DFT results

hybrid DFT (HSE06) run on 4H-SiC, boron atom occupying a silicon lattice site (B_Si), 4H polytype, charge 0, spin 1/2, on the hexagonal site of Si, about Cs symmetry, nucleus: C with 4 Si at 1.88 to 1.89 Å, 2.96 Å from the atom with the most spin finished: smallest-magnitude principal value of the ¹³C hyperfine tensor = 6.96 MHz, ¹³C hyperfine principal value A_2 (intermediate in magnitude) = 7.24 MHz, ¹³C hyperfine tensor eigenvalue with the largest absolute value = 20.4 MHz, core-polarization contribution to the ¹³C isotropic hyperfine coupling constant = -4.63 MHz